{"formula": "pristine GaAs (110) facet", "case": "Si atom (in Cl5Si2; bonded to 3 Cl and Si) of reacted Si2Cl6 (split into Cl5Si2 (on As) and Cl (on Ga)), coverage = 0.74/nm2", "xc": "HSE06 ΔSCF on r2SCAN+rVV10 geometries", "remark": "its lab check passed, but had no case like this; other products may be lower", "Si 2p3/2 binding energy (referenced to the vacuum level of the adsorbate-free surface, calibrated to one measured line) [eV]": 107.97}
{"formula": "P-3m1 HfS2 doped with 1.7×10^21 cm^-3 Ta on Hf sites (11.1% substitution)", "case": "bulk layered host at its undoped r2SCAN+rVV10 lattice constants, regularly spaced neutral dopants, without spin-orbit effects", "xc": "HSE06 on r2SCAN+rVV10 geometries", "remark": "not checked against measurements; its carriers are neither clearly free nor bound", "average energy of the third-lowest majority-spin Ta-d-derived state in the conduction band, referenced to the valence band maximum [eV]": 3.74, "bottom of the third-lowest majority-spin Ta d level in the conduction band (above the valence band edge) [eV]": 3.73, "top of the third-lowest majority-spin Ta d level in the conduction band (above the valence band edge) [eV]": 3.74, "filling of the third-lowest majority-spin Ta d level in the conduction band [%]": 0.0, "share on Ta of the third-lowest majority-spin Ta d level in the conduction band [%]": 30}
{"formula": "tetragonal TaAs", "sg": "I4_1md, No. 109", "case": "freestanding 4.1-nm-thick (001)-oriented thin film, 28 atomic layers thick, inequivalent surfaces, Ta termination on top", "xc": "RPBE on rescaled r2SCAN geometries", "remark": "the relaxation wasn't fully converged", "largest local magnetic moment on any atom [Bohr magnetons]": 0.67, "algebraically smallest magnetic moment on any atom (largest moment defined as positive) [Bohr magnetons]": -0.01, "Σμ_i over all atoms in the 28-atom cell [Bohr magnetons]": 0.70}
{"formula": "hydroxylated (001) face of anatase-phase TiO2 bearing 4.7 terminal OH groups per square nanometer", "case": "surface O atom (bonded to H and Ti, and to Ti of the adsorbate; 0.4 Å above the adsorbate-free surface's top heavy atom) beside the adsorbed product of the step O-Ti(OMe)3* + H2O → O-Ti(OH)(OMe)2* + MeOH (earlier: Ti(OMe)4 monomer binds at O-H and loses OMe as MeOH), coverage = 0.78/nm2", "xc": "HSE06 ΔSCF on r2SCAN+rVV10 geometries", "remark": "its lab check passed, but had no case like this; the real surface's full reconstruction is left out; the product may have lower forms", "O 1s binding energy (referenced to the vacuum level of the adsorbate-free surface, calibrated to one measured line) [eV]": 537.74, "O 1s BE shift from the substrate signal [eV]": 1.99}
{"formula": "gaseous NbF4(OiPr)", "case": "name: tetrafluoro(isopropoxo)niobium", "xc": "binary-encounter-Bethe (BEB) theory on Hartree-Fock orbitals with an ωB97M-V threshold", "remark": "not checked against measurements", "electron collisional ionisation rate coefficient in a Maxwellian plasma with kT_e = 2 eV [m³/s]": 6.1e-17, "electron collisional ionisation rate coefficient in a Maxwellian plasma with kT_e = 3 eV [m³/s]": 8.5e-16, "electron collisional ionisation rate coefficient in a Maxwellian plasma with kT_e = 5 eV [m³/s]": 8.8e-15, "electron collisional ionisation rate coefficient in a Maxwellian plasma with kT_e = 10 eV [m³/s]": 6.7e-14}
{"formula": "OH-terminated amorphous HfO2 (6.7 OH nm⁻²)", "case": "band of the bend of OH bonded to two Hf (the 2nd highest in wavenumber of 7 such; one mode per cell) at the reacting site after the step O-HfCl3* + H2O → O-HfCl2(OH)* + HCl (earlier: HfCl4 binds at O-H and loses Cl as HCl), 1.2 nm² surface cell", "xc": "r2SCAN+rVV10", "remark": "such values missed their lab check in r2SCAN+rVV10; one small patch, and a learned potential made the glass; the product may have lower forms", "harmonic frequency [cm-1]": 933, "harmonic wavenumber after deuteration (H → D) [cm-1]": 672}
{"formula": "4H-SiC", "case": "(C_Si + Ti_Si) complex, energetically preferred configuration in each charge state", "xc": "r2SCAN", "remark": "not checked against measurements", "P_min (q = 0), lowest principal value of the elastic dipole tensor Pij (P > 0 for expansion) [eV]": -10.7, "P2 (q = 0), elastic dipole tensor eigenvalue with P1 ≤ P2 ≤ P3 (positive for expansion) [eV]": -7.1, "largest eigenvalue of the defect force-dipole tensor at charge 0 (positive when the defect expands the lattice) [eV]": -2.1}
{"formula": "W(110)/a-SiO2/W(110) MIM structure with 1.8 added oxygen atoms per nm²", "case": "O atom (bonded to 1 Si at 1.58 Å and 1 Al at 1.74 Å with an angle of 142°; bonded to the added Al; 3.6 Å into the amorphous SiO2 from the electrode's outer plane) at Al on Si's site (3.0 Å into the amorphous SiO2 from the electrode's outer plane) in a stack", "xc": "PBEsol ΔSCF on r2SCAN geometries", "remark": "atoms' shifts narrowly missed their lab check; one small model of the interface; the stack has a lower, rebuilt form; includes a wider rearrangement of the stack; the oxide's binding energies are probably too high", "O 1s core-electron binding energy (CEBE) from the Fermi level, with one-line calibration to experiment [eV]": 531.61}
{"formula": "HfZrO4", "sg": "Pc, No. 7", "case": "(Mg_Hf + v_O) complex, ordered alloy, lowest-energy configuration for each charge state", "xc": "DD-r2SCAN", "remark": "a doubtful electronic state; not checked against measurements", "trace of the relaxation volume tensor for q = -1, EF at the VBM [Å^3]": 0.6, "charge-state -1 relaxation volume, Fermi level pinned to the conduction band edge [Å^3]": -1.6}
{"formula": "WC", "sg": "P-6m2", "case": "He trapped at a vacancy of C", "xc": "r2SCAN", "remark": "not checked against measurements", "log10 of the vacancy concentration per host atom required to trap 50% of the He at 100 °C": -20.5, "log10 of the vacancy concentration per host atom required to trap 50% of the He at 400 °C": -12.0, "log10 of the vacancy concentration per host atom required to trap 50% of the He at 800 °C": -8.0}
{"formula": "gas-phase ligand exchange Ti(CH3CH(CH3)O)4 + Al(CH3)3 → Ti(CH3CH(CH3)O)3(CH3) + Al(CH3CH(CH3)O)(CH3)2", "xc": "collision-limit rate theory on ωB97M-V//ωB97X-D3(BJ)", "remark": "not checked against measurements; no saddle was found, and the real rate may be far lower; the pair may be trapped as a complex", "decadic logarithm of an upper limit on the reaction rate constant in cm³ per molecule per second at 100 °C in the high-pressure limit": -9.8, "decadic logarithm of an upper limit on the reaction rate constant in cm³ per molecule per second at 200 °C in the high-pressure limit": -9.7, "decadic logarithm of an upper limit on the reaction rate constant in cm³ per molecule per second at 300 °C in the high-pressure limit": -9.6, "decadic logarithm of an upper limit on the reaction rate constant in cm³ per molecule per second at 400 °C in the high-pressure limit": -9.5}
{"formula": "bare Ru(10-10) following bromine adsorption, 8.7 × 10¹⁴ cm⁻² Br added", "case": "reaction 1/2 Br2(g) → Br(surface), 0.92 nm² supercell", "xc": "r2SCAN+rVV10", "remark": "this method missed its lab check; r2SCAN+rVV10's magnetism here may be an artefact", "avg. reaction energy, zero to current coverage [eV]": -2.39, "avg. reaction energy, initial coverage 6.5 nm⁻², final coverage as stated [eV]": -1.91}
{"formula": "reaction Ta(CH3)3Cl2(g) + (CH3)2NNH2(g) → TaN(s) + HCN(g) + H2(g) + 4 CH3(g) + 2 HCl(g)", "xc": "optB88-vdW//rev-vdW-DF2", "remark": "this method missed its lab check, putting depositions too far uphill", "electronic energy of reaction [eV]": 6.86, "reaction free energy ΔG(T = 200 °C, pi = 1 bar for each gas) [eV]": 2.03, "reaction free energy ΔG(T = 300 °C, pi = 1 bar for each gas) [eV]": 1.21, "reaction free energy ΔG(T = 400 °C, pi = 1 bar for each gas) [eV]": 0.39}
{"formula": "amorphous In-Ga-Zn oxide (In:Ga:Zn = 2:3:1)", "case": "mean spectrum of 8 random O atoms, defect-free, quenched sample 3, 1 eV broadening, energy scale calibrated to ZnO's measured peak", "xc": "LAK with a full core hole on r2SCAN geometries", "remark": "not checked against measurements; a learned potential made the glass", "maximum cross-section σ_max of the 1st of 2 O K-edge absorption peaks [Mb]": 0.81, "σ_peak (O K-edge, 2nd of 2 peaks) [Mb]": 0.84}
{"formula": "MgO", "case": "(N_O + Ti_Mg) complex, charge +2, spin 1/2, about C2v symmetry, nucleus: Ti with 5 O at 1.98 to 2.01 Å and 1 N at 2.00 Å, part of the defect, 2.0 Å from the atom with the most spin", "xc": "r2SCAN on HSE06 geometries", "remark": "transition-metal guests' couplings missed their lab check; in a test radical the isotropic part was over 25% off the all-electron value", "⁴⁷Ti isotropic hyperfine coupling constant [MHz]": 6.97, "dipolar hyperfine constant T for ⁴⁷Ti (A∥ = a_iso + 2T) [MHz]": -0.18}
{"formula": "pristine β-Ga2O3(010)", "case": "reaction Ga* + 3 HCl(g) + CH3CN(g) → Ga vacancy holding 3 H + GaCl3(CH3CN)(g) at a top Ga atom (originally bonded to 3 O), 1.37 nm² supercell", "xc": "rev-vdW-DF2//r2SCAN+rVV10", "remark": "not checked against measurements; the surface is metastable, as it has a lower form", "ΔE_overall per atom removed [eV]": -4.55}
{"formula": "clean (0001) surface of β-Si3N4", "case": "O atom (in OH; bonded to H, and to Si of the surface; donating an H bond to N; one of 2 alike) of reacted H2O2 (split into 2 × OH (on Si)), coverage = 0.67/nm2", "xc": "HSE06 ΔSCF on r2SCAN+rVV10 geometries", "remark": "not checked against measurements; the surface is metastable, as it has a lower form; other products may be lower", "O 1s XPS chemical shift vs. O bonded to both H and O in the free H2O2 molecule [eV]": -4.06}
{"formula": "OH-terminated α-cristobalite SiO2(101) with 4.9 single Si-OH groups per nm²", "case": "loss peak (mostly the antisymmetric C-H stretch of CH3 bonded to O) in the infrared difference spectrum (after less before, reacting groups only, field normal to the surface, 20 cm-1 line width) of the step O-Hf(OMe)3* → O-HfH(OMe)2* + H2C=O (earlier: Hf(OMe)4 monomer binds at O-H and loses OMe as MeOH), 1.6 nm² surface cell", "xc": "r2SCAN+rVV10", "remark": "such values missed their lab check in r2SCAN+rVV10; the product may have lower forms", "harmonic frequency [cm-1]": 3060}
{"formula": "cleavage of the Si–Si bond in the Si cluster model Si(SiH3)F2-SiH3 by aqueous F⁻", "case": "cluster-continuum, 1 added explicit waters, etchant at 1 M, addition–elimination via an adduct", "xc": "PBE0-D3(BJ)/SMD//B3LYP-D4", "remark": "this method missed its lab check; the change with temperature is unreliable; rough, as its top isn't a saddle; with so few waters the barrier may be far off", "log10 of the per-bond transition state theory rate in s⁻¹ at 80 °C in 1 M etchant": 2.9}
{"formula": "Pt2Si", "sg": "I4/mmm", "case": "free-standing 1.09 nm diameter [100] nanowire, 24 atoms per repeat, as Pt16Si8, 300 K, current along the wire, by projection on atomic spheres", "xc": "r2SCAN", "ballistic conductance fraction at undercoordinated sites [%]": 65.0}
{"formula": "Si/Ti-terminated Ti5Si3(0001) with one Si atom 2.6 Å below the surface replaced by Ir", "xc": "BEEF-vdW on rescaled rev-vdW-DF2 geometries", "remark": "the same calculation in rev-vdW-DF2 missed its lab check on pure metals; not fully relaxed; reference state: run without spin, though it may be magnetic", "segregation energy relative to the equivalent site 5.1 Å below the surface (negative if this site is favored) [eV]": -0.37}
{"formula": "the aqueous cleavage of the Si-O bond of SiF3-OSi(CH3)3 (a cluster model of a silylated oxide or low-k film) by water", "case": "3 further explicit waters, in pure water, associative path", "xc": "LC-ωPBE-D3(BJ)/SMD//B3LYP-D4", "remark": "this method missed its lab check", "G_rel of the reactant complex (RC) at 25 °C, with the infinitely separated reactants set to zero [kJ/mol]": 31.3, "ΔG(INT1, adduct) at 25 °C relative to separated reactants [kJ/mol]": 18.7, "relative Gibbs energy of the adduct INT2 (25 °C, separated reactants as zero) [kJ/mol]": 19.1, "relative free energy ΔG of the adduct INT3 at 25 °C with the separated reactants as reference [kJ/mol]": 24.5, "TS4 Gibbs energy ΔG referenced to the separate reactants at 25 °C (Si–O bond rupture) [kJ/mol]": 44.3}
{"formula": "a-SiOₓ with x = 1.75 and one extra Co atom", "case": "q = +2, EF = Eg/2 above the VBM, average of the lowest-energy sites of all cells", "xc": "HSE06 on r2SCAN geometries", "remark": "not checked against measurements; the glass is a bond-switching model", "solution energy referenced to the isolated Co atom [eV]": 0.70}
{"formula": "tetragonal IrO2", "sg": "P4_2/mnm, No. 136", "case": "interstitial S (S_i) diffusion, in its stable configuration S displaces O and occupies its site, along [001], where diffusion is fastest, S2 pressure of 1 bar, dilute limit assumed, compound formation neglected", "xc": "r2SCAN+rVV10 + harmonic transition-state theory on rescaled r2SCAN geometries and vibrations", "remark": "not checked against measurements", "base-10 logarithm of the permeability in atoms per meter per second at 100 °C": -49.0, "base-10 logarithm of the permeability in atoms per meter per second at 400 °C": -19.5, "base-10 logarithm of the permeability in atoms per meter per second at 800 °C": -5.7}
{"formula": "short-circuited Ru/wz-Al0.67Sc0.33N/Ru heterostructure with all layers (0001)-oriented", "case": "8 cation planes thick, ordered alloy with zigzag chains of the rarer cation, hcp Ru strained to fit the film, abrupt single-domain model, with 1 N added for each outermost cation at its top interface, polarized toward the top interface, at the interface that the polarization points toward", "xc": "r2SCAN+rVV10", "remark": "not checked against measurements", "d(outermost film cations–first electrode plane) [angstrom]": 3.20, "electrode rumpling (first atomic layer) [angstrom]": 0.31, "total Bader charge in the interface-side half of the electrode slab [e/nm²]": 6.60, "average Bader charge per N atom in the film's outermost N layer [e]": -1.66, "maximum protrusion of film nitrogen beyond the film's outermost cations [angstrom]": 2.03}
{"formula": "sinoite (Si2N2O)", "case": "(F_O + O_N) complex, charge +1, spin 1/2, about C1 symmetry, nucleus: F with 1 Si at 1.66 Å, part of the defect, 2.15 Å from the atom with the most spin", "xc": "PBEsol on HSE06 geometries", "remark": "this charge is never the stable one", "spin-up minus spin-down electron count in the atom's Voronoi cell [electrons]": 0.124}
{"formula": "alpha-Al2O3", "sg": "R-3c", "case": "C on Al's site next to a vacancy of O, net spin 0 μB at charge +1 and 1 μB at charge 0, in a metastable form at charge 0", "xc": "HISS", "remark": "one charge is never the lowest (negative U); from an extrapolated curve; such barriers missed their lab check, and real ones can be far lower", "classical barrier to electron trapping by the defect in charge state +1, from configuration-coordinate curves [eV]": 1.00}
{"formula": "product complex of the gas-phase protolysis InCp + HCl → InCl + CpH", "case": "multiplicity = 1", "xc": "ωB97X-D3(BJ)", "S − S(separated reactants) at 298 K and 1 bar [J/(mol K)]": -109.5, "sum of Hirshfeld charges on the atoms of the first reactant [e]": 0.33}
{"formula": "bare rutile GeO2(110)", "case": "ordered monolayer of the amine C4H11N (R-NH2 → RNH2*, R = butyl)", "xc": "rev-vdW-DF2", "remark": "this kind of calculation missed its lab check; sensitive to the slab's thickness; at one density or more, not every molecule is bonded to the surface", "grafting density σ with minimum energy per molecule (σ = 2.8, 3.74 or 4.2) [molecules/nm²]": 2.80}
{"formula": "elementary step CH3CH2OH* → CH2CH2OH* + H* on F-covered Rh(111) with 9.9 preadsorbed F atoms per nm²", "case": "supercell area of 1.01 nm²", "xc": "optB88-vdW//rev-vdW-DF2", "remark": "the same calculation in rev-vdW-DF2 missed its lab check on clean surfaces' barriers", "energy barrier for the surface reaction from the adsorbed initial state [eV]": 0.96, "reverse activation barrier from the separately adsorbed products [eV]": 0.32, "change in transition-state energy from the clean surface, with both energies relative to the gas [eV]": -0.74}
{"formula": "clean Ir(111) surface", "case": "recoil ejection of Ir from the surface, topmost Ir, 9-fold coordinated to Ir atoms of the surface, recoiling along the outward normal with an initial 9.783 eV, lateral cell area 0.76 nm², 0 K, single MD trajectory", "xc": "r2SCAN molecular dynamics", "instantaneous restoring force experienced by Ir at time 190.19 fs [eV/Å]": 0.86, "instantaneous restoring force experienced by Ir at time 250.19 fs [eV/Å]": 0.37}
{"formula": "wurtzite CdSe (P63mc) with I on 2.78% of the Se sites (4.9×10²⁰ cm⁻³)", "case": "periodic array of neutral dopants, at the undoped r2SCAN+rVV10 lattice, no spin-orbit coupling", "xc": "LAK on r2SCAN geometries", "remark": "not checked against measurements", "M_rms·V_cell for dopant scattering of electrons (q = 0.45 Å⁻¹, states 0.98 eV from Ec) [eV Å³]": 17}